First-principles data

1. amorphous In-Zn mixed oxide with a molar In-to-Zn ratio of 2:1, O atom (bonded to 4 In at 2.17 to 2.36 Å), defect-free quenched configuration #8: DFT-r2SCAN (remark: such values missed their lab check; a learned potential made the glass) quadrupole coupling C_Q of ¹⁷O 1.82 MHz, field-gradient asymmetry η 0.41
2. baddeleyite-type HfO2, Sn–Y complex (Sn_Hf–Y_Hf), ground-state configuration in each charge state: DFT-HSE06 (remark: the supercell may bias an open shell's anisotropy; not checked against measurements) transition level above the valence band top at a hydrostatic volume change of -1.5% (+1/0) 0.261 eV, transition level above the valence band top at a hydrostatic volume change of +1.5% (+1/0) 0.300 eV, transition level above the valence band top at -2% biaxial strain in the (001) plane (+1/0) 0.330 eV, transition level above the valence band top at +2% biaxial strain in the (001) plane (+1/0) 0.310 eV, transition level above the valence band top at -1% strain under uniaxial stress along [100] (+1/0) 0.279 eV, transition level above the valence band top at +1% strain under uniaxial stress along [100] (+1/0) 0.280 eV
3. CCCH2O + O → CCCHO + OH reaction with all species adsorbed on Ir(100): rev-vdW-DF2 C-H distance in the transition state (breaking bond) 1.37 Å, H-O distance in the transition state (forming bond) 1.24 Å, magnitude of the transition state's imaginary frequency (rigid slab) 1414 cm-1, net Bader charge on the adsorbate in the transition state -1.31 e, zero-point correction to the forward barrier -0.13 eV
4. *CH3C → *CH2C + *H on Ni2Al3(10-11) (Al-terminated): optB88-vdW//rev-vdW-DF2 (remark: not checked against measurements) reaction energy (each species adsorbed separately) 0.25 eV
5. gas-phase dissociative ionization e⁻ + Co(NH2)(chd) → Co(NH2)⁺ + chd + 2 e⁻, chd: 1,3-cyclohexadiene: CCSD(T)//ωB97X-D3(BJ) (remark: not checked against measurements; a ground state's spin is unsure; spin-contaminated) thermochemical threshold energy at 0 K 9.46 eV
6. Ru (P63/mmc), Cu_Ru–S_Ru defect pair, separated by 2.36 Å, their lattice sites by 2.71 Å, 4 host atoms adjacent to both, 96-site supercell: DFT-r2SCAN (remark: this method missed its lab check on indium's pairs in Cu and Ag) binding energy (positive if they attract) 0.116 eV
7. the aqueous equilibrium [WO2(C2HO4)(C2O4)(OH)]²⁻ + C2H2O4 ⇌ [WO(C2O4)3]²⁻ + 2 H2O, ligand, in any protonation state: oxalate: ωB97M-V/SMD//B3LYP-D4 with 12 explicit outer waters (remark: not checked against measurements, and ωB97M-V/SMD's mean absolute error on binding constants is 2.5 log units) log10 of the equilibrium constant at 25 °C -4.0, standard Gibbs energy of reaction at 25 °C 23.1 kJ/mol
8. glassy InGaZnO4, Zn atom (neighbours O at 1.98, 2.04, 2.11 and 2.14 Å; H at 1.69 Å; nearest metal In at 2.89 Å; 1.69 Å from the defect) at an O vacancy holding one H (charge -1; as H on metal; the missing O was bonded to 3 In and 1 Zn; nearest metals In at 2.1 Å, In at 2.1 Å, In at 2.4 Å, Zn at 2.4 Å and Zn at 3.0 Å): HSE06 ΔSCF on r²SCAN geometries (remark: not checked against measurements; a learned potential made the glass; it may ionize in a larger cell; metals trap two of the electrons, and in HSE06 such forms are almost never as stable as charge +1; without the cell's charged background, about 0.2 eV higher per unit of positive charge) core-level Zn 2p binding-energy shift (relative to its element's mean in the defect-free film) -0.13 eV
9. polar orthorhombic (Pca21) Hf0.5Zr0.5O2 with Ho on 6.25% of the cation sites and compensating vacancies on 1.56% of the O sites, stress-free, one quasi-random Hf15Zr15Ho2O63 cell, uniform polarization reversal with the polar and spacer layers swapping roles: r²SCAN+rVV10 (remark: this method missed its lab check; real films switch at far lower fields) intrinsic coercive field from the path's steepest slope (forward) 10.0 MV/cm, intrinsic coercive field from the path's steepest slope (backward) 9.0 MV/cm
10. 4H-SiC (P63mc), C on Si's site next to N on C's site, 4H polytype, charge 0, Cs symmetry, local vibrational mode: the 3rd highest of 3, mostly of atoms other than the defect's C and N, in a phonon gap: HSE06 at r²SCAN's lattice (remark: its lab check passed, but had no case like this) harmonic wavenumber 714 cm-1
11. amorphous SiO2 between Ru(0001) electrodes with 1.1 more O per nm², La on Si's site (2.8 Å into the amorphous SiO2 from the electrode's outer plane; nearest its centre are La at 0.0 Å, O at 2.2 Å and O at 2.3 Å) in a stack: PBEsol on r²SCAN geometries (remark: atoms' shifts narrowly missed their lab check; one small model of the interface) initial-state O 1s binding-energy shift caused by the defect (one atom 4.1 Å from the defect's centre) 0.03 eV, initial-state Si 2p binding-energy shift caused by the defect (one atom 4.1 Å from the defect's centre) 0.03 eV, initial-state O 1s binding-energy shift caused by the defect (one atom 4.3 Å from the defect's centre, the lower in value of 2 sorts there) -0.35 eV, initial-state O 1s binding-energy shift caused by the defect (one atom 4.3 Å from the defect's centre, the higher in value of 2 sorts there) -0.26 eV
12. C (Fd-3m), B–S complex (B_C–S_C), charge 0, spin 1/2, about Cs symmetry, nucleus: C with 3 C at 1.52 to 1.54 Å and 1 B at 1.55 Å, 2.53 Å from the atom with the most spin: DFT-HSE06 isotropic ¹³C hyperfine coupling a 21.5 MHz, axial ¹³C hyperfine coupling b (A∥ = a + 2b) 1.49 MHz, net spin on the atom (in its Voronoi cell) 0.024 electrons, net s spin on the atom (in its PAW sphere) 0.003 electrons, net p spin on the atom (in its PAW sphere) 0.007 electrons